Calculated properties

Ni2Si [Pnma], Hf migration by the vacancy mechanism, on Ni's site, paired with a vacancy of Ni, axes b < a < c
functional: r2SCAN
remark: not checked against measurements; activation energies built on it missed their lab check
diffusion barrier along [100]: 1.98 eV
upper limit of the migration energy within the (001) plane: 2.00 eV
upper bound on the 3D migration barrier: 2.28 eV
highest transition-state energy among the impurity hops, referenced to the ground-state impurity–vacancy complex: 1.98 eV

diffusion of the pair of substitutional W and a vacancy on Ta sites in bulk WC-type TaN
functional: r2SCAN
remark: not checked against measurements; not relaxed in its magnetic state
migration energy: 3.90 eV

OsAl [Pm-3m, no. 221], vacancy-mediated Ir diffusion, occupying the Al lattice site, associated with a missing Al atom
functional: PBEsol on r2SCAN geometries
remark: not checked against measurements; an upper bound; activation energies built on it missed their lab check
3D migration barrier: 4.72 eV
highest transition-state energy among the impurity hops, referenced to the ground-state impurity–vacancy complex: 2.54 eV

W2C [P-31m], Cd migration by the interstitial mechanism
functional: PBEsol on r2SCAN geometries
remark: not checked against measurements
barrier to migration parallel to the (001) plane: 1.31 eV
3D migration barrier: 3.27 eV
formation energy of the highest transition state for Cd migration, referenced to bulk Cd: 8.36 eV

diffusion of the interstitial N along the (112)[1-10] symmetric tilt grain boundary in C11b MoSi2
functional: RPBE
remark: not checked against measurements
migration energy barrier in the [1-10] direction: 0.54 eV
migration energy barrier in the [11-1] direction: 0.99 eV
lowest-direction migration energy relative to bulk: -0.33 eV
migration barrier in the easiest direction minus the bulk's, plus the segregation energy: -1.53 eV

α-titanium [P63/mmc, no. 194], vacancy-mediated Pd diffusion on the Ti sublattice, path: the lowest for long-range travel within one plane
functional: r2SCAN
migration barrier: 0.88 eV

MoC (molybdenum monocarbide) [P-6m2, no. 187], vacancy-mediated Li diffusion, occupying the Mo lattice site, associated with a missing Mo atom
functional: RPBE on r2SCAN geometries
remark: not checked against measurements; activation energies built on it missed their lab check
barrier to migration parallel to the (001) plane: 2.45 eV
upper bound on the 3D migration barrier: 3.25 eV
highest transition-state energy among the impurity hops, referenced to the ground-state impurity–vacancy complex: 0.84 eV

NbC (niobium monocarbide) [Fm-3m, no. 225], Ag interstitial migration
functional: HSE06 on r2SCAN geometries
remark: not checked against measurements; a hybrid on so coarse a k-mesh is unreliable in a metal
3D migration barrier: 3.35 eV

TiAlN2 [I41/amd, no. 141], Pd interstitial migration, alloy with an ordered atomic arrangement
functional: optB86b-vdW on r2SCAN geometries
remark: not checked against measurements
diffusion barrier along [100]: 1.69 eV
3D migration barrier: 1.81 eV
formation energy of the highest transition state for Pd migration, referenced to bulk Pd: 10.49 eV

Pd2Si (palladium silicide) [P-62m, no. 189], vacancy-mediated La diffusion, occupying the Pd lattice site, associated with a missing Pd atom
functional: PBEsol on r2SCAN geometries
remark: not checked against measurements; the whole cell distorts, so it may depend on the cell's size; activation energies built on it missed their lab check
barrier to migration parallel to the (001) plane: 1.57 eV
upper bound on the 3D migration barrier: 2.70 eV
highest transition-state energy among the impurity hops, referenced to the ground-state impurity–vacancy complex: 1.39 eV

HfC (hafnium monocarbide) [Fm-3m, no. 225], vacancy-mediated Ag diffusion, occupying the Hf lattice site, associated with a missing Hf atom
functional: optB86b-vdW on r2SCAN geometries
remark: not checked against measurements; an upper bound; a lower path may be missing; activation energies built on it missed their lab check
3D migration barrier: 6.39 eV
highest transition-state energy among the impurity hops, referenced to the ground-state impurity–vacancy complex: 3.15 eV

NiSi2 (nickel disilicide) [Fm-3m, no. 225], Pt interstitial migration
functional: RPBE on r2SCAN geometries
remark: not checked against measurements
3D migration barrier: 2.10 eV
formation energy of the highest transition state for Pt migration, referenced to bulk Pt: 2.84 eV

Ti2CN [I41/amd, no. 141], vacancy-mediated Os diffusion, alloy with ordered site occupancy, diffusing atom at a Ti lattice site, forming a pair with a missing Ti atom
functional: RPBE on r2SCAN geometries
remark: not checked against measurements; activation energies built on it missed their lab check
diffusion barrier along [100]: 3.92 eV
upper bound on the 3D migration barrier: 4.10 eV
highest transition-state energy among the impurity hops, referenced to the ground-state impurity–vacancy complex: 3.62 eV

IrSi (iridium monosilicide) [Pnma, no. 62], Na interstitial migration, lattice parameters b < a < c
functional: RPBE on r2SCAN geometries
remark: not checked against measurements
diffusion barrier along [010]: 1.93 eV
3D migration barrier: 2.25 eV
formation energy of the highest transition state for Na migration, referenced to bulk Na: 5.06 eV
relative energy of the true interstitial configuration, referenced to the most stable configuration with the atom on a host site: 1.23 eV
interstitial migration energy Em along a path that never takes a substitutional site: 1.02 eV

Ta4N3 [I4/mmm], Ge migration by the interstitial mechanism, vacancy-ordered rock-salt structure
functional: r2SCAN
remark: not checked against measurements; the ideal crystal is unstable in this method; a lower path may be missing
barrier to migration parallel to the (001) plane: 4.85 eV
upper bound on the 3D migration barrier: 5.56 eV
formation energy of the highest transition state for Ge migration, referenced to bulk Ge: 9.33 eV

diffusion of the Al vacancy along the coincidence interface of RuAl(110) with N-terminated TiN(111), 13:21 coincidence cell, rotation angle 11.3°, TiN strained by 1.7% and -1.2%
functional: RPBE
remark: the same calculation in r2SCAN missed its lab check; an idealized interface; not relaxed in its magnetic state
migration energy barrier in the [001] direction: 2.55 eV
migration energy barrier in the [1-10] direction: 2.55 eV
lowest-direction migration energy relative to bulk: 0.07 eV
migration barrier in the easiest direction minus the bulk's, plus the segregation energy: -1.72 eV

diffusion of the pair of substitutional P and a vacancy on Rh sites along the Σ5 (310)[001] symmetric tilt grain boundary in CsCl-type RhAl
functional: RPBE
remark: not checked against measurements
migration energy barrier in the [001] direction: 1.77 eV

diffusion of the pair of substitutional Mn and a vacancy on Ru sites along the Σ5 (310)[001] symmetric tilt grain boundary in CsCl-type RuAl
functional: RPBE
remark: not checked against measurements; a path might leave an antisite behind
migration energy barrier in the [1-30] direction: 3.64 eV
lowest-direction migration energy relative to bulk: -0.94 eV
migration barrier in the easiest direction minus the bulk's, plus the segregation energy: -1.93 eV

TiSi2 (titanium disilicide) [Fddd, no. 70], vacancy-mediated Bi diffusion, substituting for Si, as a complex with a vacant Si site, axes ordered a < b < c
functional: PBEsol on r2SCAN geometries
remark: not checked against measurements; activation energies built on it missed their lab check
barrier to migration parallel to the (001) plane: 1.28 eV
upper bound on the 3D migration barrier: 1.32 eV
highest transition-state energy among the impurity hops, referenced to the ground-state impurity–vacancy complex: 0.85 eV

Ti2AlN [P63/mmc, no. 194], vacancy-mediated K diffusion, occupying the Al lattice site, associated with a missing Al atom
functional: RPBE on r2SCAN geometries
remark: not checked against measurements; activation energies built on it missed their lab check
barrier to migration parallel to the (001) plane: 1.01 eV
highest transition-state energy among the impurity hops, referenced to the ground-state impurity–vacancy complex: 1.01 eV

Ru2Al3 [I4/mmm], Ru migration by the vacancy mechanism, self-diffusion
functional: RPBE on r2SCAN geometries
remark: not checked against measurements; activation energies built on it missed their lab check
barrier to migration parallel to the (001) plane: 2.86 eV
upper bound on the 3D migration barrier: 6.18 eV

zinc-blende ZnS, La interstitial migration, path: the lowest for long-range travel, charge +3
functional: DD-r2SCAN
remark: not checked against measurements
migration barrier: 0.95 eV
pressure derivative of the migration barrier, dE_m/dP: 3.0 Å³
lowest slope of migration energy vs. tensile biaxial strain in the (001) plane among hop orientations: -19 meV/%
dE_m/dε for in-plane biaxial strain, (001) plane (ε > 0 in tension, max. over orientations): -6 meV/%
minimum strain derivative of the migration barrier over orientations, uniaxial stress along [110] (tensile strain positive): -46 meV/%
highest change in migration barrier per unit tensile strain over all orientations, uniaxial stress along [110]: 33 meV/%

WC [P-6m2], In migration by the vacancy mechanism, on C's site, paired with a vacancy of C
functional: PBEsol on r2SCAN geometries
remark: not checked against measurements; an upper bound; activation energies built on it missed their lab check
barrier to migration parallel to the (001) plane: 3.19 eV
upper bound on the 3D migration barrier: 5.23 eV
highest transition-state energy among the impurity hops, referenced to the ground-state impurity–vacancy complex: 2.34 eV

ZrB2 (zirconium diboride) [P6/mmm, no. 191], vacancy-mediated Ga diffusion, occupying the Zr lattice site, associated with a missing Zr atom
functional: r2SCAN
remark: not checked against measurements; activation energies built on it missed their lab check
barrier to migration parallel to the (001) plane: 4.72 eV
upper bound on the 3D migration barrier: 8.67 eV
highest transition-state energy among the impurity hops, referenced to the ground-state impurity–vacancy complex: 4.72 eV

hafnon (hafnium orthosilicate), Ta interstitial migration, path: the lowest for long-range travel along one line, charge +2
functional: HSE06
remark: not checked against measurements
migration barrier: 0.29 eV

cubic yttria [Ia-3, no. 206], vacancy-mediated In diffusion on the Y sublattice, path: the lowest for long-range travel, charge -3
functional: r2SCAN
remark: not checked against measurements
migration barrier: 2.43 eV

alpha-quartz germania [P3121, no. 152], F interstitial migration, path: the lowest for long-range travel along one line, charge +1
functional: r2SCAN
remark: not checked against measurements
migration barrier: 1.02 eV

Mo3Si (trimolybdenum silicide) [Pm-3n, no. 223], vacancy-mediated Os diffusion, occupying the Mo lattice site, associated with a missing Mo atom
functional: RPBE on r2SCAN geometries
remark: not checked against measurements; an upper bound; activation energies built on it missed their lab check
3D migration barrier: 2.77 eV
highest transition-state energy among the impurity hops, referenced to the ground-state impurity–vacancy complex: 2.34 eV

diffusion of the pair of substitutional W and a vacancy on Ni sites along the Σ3 (111)[1-10] symmetric tilt grain boundary in CsCl-type NiAl
functional: RPBE
remark: not checked against measurements; a path might leave an antisite behind; a lower path may exist
migration energy barrier in the [1-10] direction: 2.29 eV
migration energy barrier in the [11-2] direction: 2.29 eV
lowest-direction migration energy relative to bulk: -0.04 eV
migration barrier in the easiest direction minus the bulk's, plus the segregation energy: -0.53 eV

fluorite calcium fluoride, Be interstitial migration, path: the lowest for long-range travel, charge +2
functional: r2SCAN
remark: not checked against measurements
migration barrier: 0.90 eV

WN (tungsten mononitride) [Pm-3m, no. 221], Pd interstitial migration
functional: PBEsol on r2SCAN geometries
remark: not checked against measurements
3D migration barrier: 4.28 eV
formation energy of the highest transition state for Pd migration, referenced to bulk Pd: 7.73 eV
relative energy of the true interstitial configuration, referenced to the most stable configuration with the atom on a host site: 0.76 eV
interstitial migration energy Em along a path that never takes a substitutional site: 3.52 eV

NbB2 (niobium diboride) [P6/mmm, no. 191], Ta interstitial migration
functional: r2SCAN
remark: not checked against measurements; the ideal crystal is unstable in this method
barrier to migration parallel to the (001) plane: 1.32 eV
upper bound on the 3D migration barrier: 2.27 eV
formation energy of the highest transition state for Ta migration, referenced to bulk Ta: 12.55 eV